DFT results

Formula; Space group; Theory; Result
MgTa2N3; P63/mcm; DFT-HSE06; "theoretical least direct gap 0.16 eV; theoretical band gap with spin-orbit coupling 0.00 eV"
Rb3Np2PuSe6; C2/m; DFT-HSE06; theoretical least direct gap 1.79 eV